{"compound": "α-cristobalite SiO2(101) with 4.9 single silanols per nm²", "system": "surface O atom (bonded to H and Si, and to Al of the adsorbate; donating an H bond to O; 0.1 Å below the adsorbate-free surface's top heavy atom) beside the adsorbed product of the step O-SiMe3* + AlMe3 → O-AlMe2* + SiMe4 (earlier: SiMe3(NMe2) binds at O-H and loses NMe2 as HNMe2), coverage 0.61 per nm²", "method": "r2SCAN on r2SCAN+rVV10 geometries", "remark": "the product may have lower forms", "O Bader charge (ground state) [e]": -1.53, "O Bader charge (core-hole state, incl. hole charge) [e]": -0.93}